DFT results

Crystal & Space group & Method & Result \\
\hline
V7Re & I4/mmm, no. 139 & PET-OMat-S (machine-learned potential) & incompressibility 193 GPa \\
ordered In0.6Ga0.2Al0.2P & Cm, no. 8 & HSE06 & calculated band gap 2.0 eV \\
Ba2SbCl & R-3m, no. 166 & PBEsol & hole effective mass (harmonic mean over directions) 0.561 m0; Hill shear modulus 13.02 GPa; E_Hill 32.78 GPa; C11 47.60 GPa; C12 17.98 GPa \\
Cs2KAlCl6 & Fm-3m, no. 225 & r2SCAN & incompressibility 22 GPa \\
ordered Mg0.5Cd0.5AgScTe3 & P1, no. 1 & PBEsol & polycrystalline transverse sound velocity 1.192 km/s; Debye temperature ΘD from the average sound velocity 125.5 K \\
Mg6ZnO7 & I4/mmm, no. 139 & vdW-DF-cx & calculated smallest valence-to-conduction band gap at the same k-point 3.882 eV \\
NbMoCo6 & P4/mmm & PBEsol & net magnetic moment μ 0.4 μ_B/atom \\
ordered Zr0.5Hf0.5SeTe & P2/m, no. 10 & rVV10 & mean atomic volume 29 Å³ per atom \\